First-principles data

Compound  Space group  Case  Method  Result
3R-MoS2  R3m, No. 160  F substitutional on S, position 3a, x/a = 0, y/b = 0, z/c = 0.42  DD-RSH-CAM  luminescence band width at room temperature for capture of an electron by the defect with charge +1 0.30 eV
B3 AlAs  -  As-site vacancy paired with the H interstitial  r2SCAN  (0/2+) transition level above the valence band 0.67 eV; (-/0) acceptor level above the valence band 1.55 eV; (2-/-) double acceptor level above the valence band 1.70 eV
La2MgPt4Si3  P-4m2, No. 115  (112) surface plane, outermost layer PtSi, subsurface La2MgPt2Si  r2SCAN  mean tensile surface stress (τ11 + τ22)/2 0.9 N/m
Sr4Fe3RuO12  P4/mmm, No. 123  (100) surface plane, outermost layer a half-occupied layer of O, subsurface Sr2FeRuO2 and, on the other side, outermost layer a half-occupied layer of O, subsurface Sr2Fe2O2  r2SCAN  averaged surface energy E_surf 1.18 J/m²; mean tensile surface stress τ (in-plane average) 0.7 N/m